Calculated properties

| crystal | case | theory | remark | result |
|---|---|---|---|---|
| one hydrogen atom introduced into the amorphous Ti42Si8N50 structure | results from individual cells averaged | DFT-r2SCAN | not checked against measurements; a learned potential made the glass | zero-point correction to the activation energy of permeation (from H2 gas) 0.01 eV |
| one chlorine atom introduced into the amorphous Ta4N5 structure | results from individual cells averaged | DFT-r2SCAN | not checked against measurements; an unconverged hop may be higher; leaves out a cell with no converged saddle; a learned potential made the glass | zero-point correction to the activation energy of permeation (from Cl2 gas) 0.03 eV |